| compound | space group | functional | remark | calculated onset above band gap [eV] | onset of direct absorption at 10 per μm [eV] | direct absorption at 589 nm [per μm] | efficiency of an ideal solar cell 0.5 μm thick by direct absorption [%] |
|---|---|---|---|---|---|---|---|
| CsGdMnTe3 | Cmcm | r2SCAN+rVV10 shifted to the HSE06 gap | - | 0.22 | 2.60 | 0.00 | 12.3 |
| Ba2SmInS5 | Cmc21 | r2SCAN+rVV10 shifted to the HSE06 gap | 4f levels left out | 0.13 | 3.77 | 0.00 | 7.9 |